HfSiC2 (P3m1) / PET-OMAD-S (machine-learned potential) / volume per atom 13 Å³ per atom